bare Mo(110), surface Mo atom (bonded to 10 Mo, and to F of the adsorbate; 0.1 Å above the adsorbate-free surface's top heavy atom) beside intact adsorbed CH3F, coverage 0.89 per nm²
functional: r²SCAN on r²SCAN+rVV10 geometries
atoms-in-molecules (AIM) charge on Mo in the ground state: 0.12 e
Bader charge of Mo with the core hole (hole charge included): -0.29 e